{"compound": "the aqueous cleavage of the Sn-N bond of SnF3-NHSn(OH)3 (a cluster model of the oxidised surface of a nitride of Sn) by OH⁻", "system": "3 further explicit waters, etchant at 1 mol/L, hydrolysis", "method": "ωB97M-V/C-PCM//B3LYP-D4", "remark": "this method missed its lab check; rough, as its top isn't a saddle; the metal has fewer neighbors than in many solids, so may react far more easily than its film; the metal may hold too few waters; ωB97M-V's barriers on metals are below measured ones; forms with a further bridge, which can be much lower, were left out", "ΔG‡(25 °C, largest rise from reactants or any earlier minimum) [kJ mol⁻¹]": 92.0, "log10 of the Eyring rate constant per bond (s⁻¹) at 25 °C and 1 M etchant": -3.3}
{"compound": "aqueous Si–N hydrolysis of the Si(NH₂)₃-NH₂ cluster model of SiN_x with water as the attacking species", "system": "4 additional explicit water molecules, pure water, associative pathway, not the lowest one found", "method": "ωB97M-V/C-PCM//B3LYP-D4", "remark": "this method missed its lab check; ωB97M-V's Si-N barriers are far below those from measured etch rates", "ΔG‡(25 °C, largest rise from reactants or any earlier minimum) [kJ mol⁻¹]": 86.4}
{"compound": "the aqueous cleavage of the Si-O bond of Si(CH3)2(OH)-OSi(OH)3 (a cluster model of a low-k organosilicate) by H2PO4⁻", "system": "3 further explicit waters, etchant at 1 mol/L, associative path", "method": "ωB97M-V/SMD//B3LYP-D4", "remark": "this method missed its lab check; a lower path may exist", "ΔG‡(25 °C, largest rise from reactants or any earlier minimum) [kJ mol⁻¹]": 103.0, "log10 of the Eyring rate constant per bond (s⁻¹) at 25 °C and 1 M etchant": -5.2, "log_10 of the per-bond second-order Eyring rate constant (M⁻¹ s⁻¹) at 25 °C in the dilute limit": -3.5}
{"compound": "aqueous oxidation of the Si-P bond of SiH2(OH)-PH2 (a cluster model of phosphorus-doped silicon) by H2O2 with HF", "system": "nonconcerted oxidation, 3 additional explicit H₂O, 1 M preformed etchant complex", "method": "r2SCAN-D4/SMD//B3LYP-D4", "remark": "this method missed its lab check", "ΔG‡(25 °C, largest rise from reactants or any earlier minimum) [kJ mol⁻¹]": 48.8, "log10 of the per-bond transition state theory rate in s⁻¹ at 25 °C with 1 M preformed etchant complex": 4.2}
{"compound": "rupture of the Si–O bond of Si(NH₂)₂(OH)-OSiH₃ (a model cluster for silicon oxynitride) by a water molecule with the aid of NH₃ in aqueous solution", "system": "microsolvated by 3 extra waters, 1 mol/L etchant, associative route", "method": "ωB97M-V/SMD//B3LYP-D4", "remark": "this method missed its lab check; probably overstates the barrier, as another protonated group would leave first", "ΔG‡(25 °C, largest rise from reactants or any earlier minimum) [kJ mol⁻¹]": 73.0, "log10 of the Eyring rate constant per bond (s⁻¹) at 25 °C and 1 M etchant": 0.0, "log_10 of the per-bond second-order Eyring rate constant (M⁻¹ s⁻¹) at 25 °C in the dilute limit": 2.1}
{"compound": "the aqueous cleavage of the Si-Si bond of SiH2-SiH2 in the ring SiH2(SiH2)5 (a cluster model of amorphous silicon) by F⁻", "system": "3 further explicit waters, etchant at 1 mol/L, associative path", "method": "ωB97M-V/SMD//B3LYP-D4", "remark": "this method missed its lab check", "ΔG‡(25 °C, largest rise from reactants or any earlier minimum) [kJ mol⁻¹]": 92.4, "log10 of the Eyring rate constant per bond (s⁻¹) at 25 °C and 1 M etchant": -3.4, "log_10 of the per-bond second-order Eyring rate constant (M⁻¹ s⁻¹) at 25 °C in the dilute limit": -3.4}
{"compound": "HF-induced splitting of SiH₂(GeH₃)-GeH₃ (SiGe model cluster) at its Si–Ge bond under aqueous conditions", "system": "no explicit water beyond the model, etchant concentration 1 mol·L⁻¹, direct mechanism, no adduct formed", "method": "LC-ωPBE-D3(BJ)/SMD//B3LYP-D4", "remark": "this method missed its lab check; ωB97M-V's barriers for Ge and SiGe are far above those from measured etch rates", "ΔG‡(25 °C, largest rise from reactants or any earlier minimum) [kJ mol⁻¹]": 190.0, "log10 of the Eyring rate constant per bond (s⁻¹) at 25 °C and 1 M etchant": -20.5}
{"compound": "the aqueous oxidation of the Ge-Ge bond of GeH2(OH)-GeH3 (a cluster model of germanium) by H2O2 with HCl", "system": "3 further explicit waters, etchant at 1 mol/L, its parts already together, multistep oxidation", "method": "ωB97M-V/SMD//B3LYP-D4", "remark": "this method missed its lab check; probably too high, as this functional overestimates saddles with a long O-O bond; ωB97M-V's barriers for Ge and SiGe are far above those from measured etch rates", "free energy of activation ΔG_act (25 °C, max. rise from reactants or any prior minimum, even off-path) [kJ mol⁻¹]": 113.3, "log10 of the per-bond transition state theory rate in s⁻¹ at 25 °C with 1 M preformed etchant complex": -7.1}